Computed values

Within r2SCAN, the lanthanum zirconium arsenide LaZrAs (space group P4/nmm, #129) is found to have a near-Fermi-level density of states (DOS, window half-width ≈ 0.2 eV) of 0.805 states/eV per atom.
A P-for-B substitution (PB) (site 1 of 2) in tantalum chromium boride Ta2CrB6 (space group P6/mmm, #191) (sublattice concentration 1/24) was studied in SevenNet-0 (machine-learned potential), where its substitution energy E_sub equals 1.85 eV.
The (101) surface of SnGeSe4 (space group P-42c) (10.1 Å film) was studied in PBEsol, where its γ_surf equals 0.19 J/m^2.
Within r2SCAN+rVV10, a neutral F vacancy in MnS2O6F2 (space group P-3) (33-atom cell) (remark: doubtful: the result may have an error that comes from the set-up or the analysis) is found to have a largest local magnetic moment (spin contribution) of 4.230 μ_B.
Within PBEsol, the (11-20) surface of TaMo5 (space group P-3m1) (6.7 Å film) is found to have a vacuum work function of 4.79 eV.
Within HSE06, LaPd2GeSb (space group P4/nmm, #129) is found to have a near-Fermi-level density of states (DOS, window half-width ≈ 0.2 eV) of 0.326 states/eV per atom.
A (0 0 1)-oriented surface of MnFe3Ni2 intermetallic (space group C2/m, #12) (5.2 Å thick) was studied in PBEsol+DMFT, where its largest screened d-shell local moment in the paramagnetic phase equals 3.673 μ_B and its maximum short-time (τ = 0) d-shell moment equals 3.798 μ_B.
The neutral Se vacancy (VSe) (site 2 of 3) in Mg2Zn4S3Se3 (space group Pm, #6) (24 atoms per supercell) was studied in HISS, where its calculated largest energy gap near the Fermi level equals 2.440 eV and its calculated HOMO-LUMO gap equals 2.440 eV.